First-principles data

formula  symmetry  system  method  remark  result
Ga4SeS3  P3m1  (0001) biaxial strain, ε∥ = -2.4%  HSE06@PBE  -  calculated widest gap near the Fermi level 2.336 eV; calculated gap between filled and empty levels 2.336 eV
PbSi5Ge6  P3m1  As-for-Ge substitution (As_{Ge}) (site 2 of 6), substituted fraction x = 1/18  DFT-PBE  doubtful  density of states within about 0.4 eV of the Fermi level 0.211 states/eV per atom
hafnium molybdenum sulfide HfMo2S6  -  2D form  revPBE  -  density of states within about 0.4 eV of the Fermi level 0.458 states/eV per atom
Pt3S2Se4  P3m1  -  r²SCAN+D3(BJ)  -  lattice constant a 3.670 Å; lattice constant c 15.54 Å
iron chromium sulfide FeCr2S4  I41/amd  Ti-for-Cr substitution (Ti_{Cr}), substituted fraction x = 1/8  DFT-PBEsol  -  substitution energy -1.73 eV
half-Heusler NiMnSb  -  (1 1 0) surface, 8.2-Å-thick slab  DFT (LDA)  -  density of states within about 0.2 eV of the Fermi level 0.404 states/eV per atom; largest spin moment on one atom 3.972 μB
Zr5Ge3  P63/mcm  Ga substituting for Ge, 8.33% Ga  DFT (LDA)  -  density of states within about 0.4 eV of the Fermi level 0.511 states/eV per atom
Nb2AsP  Imm2  neutral As vacancy, under +2% of biaxial strain in the (001) plane ({001} on the underlying tetragonal axes), 36-atom cell, from the pure elements  DFT-r2SCAN  -  formation energy 4.26 eV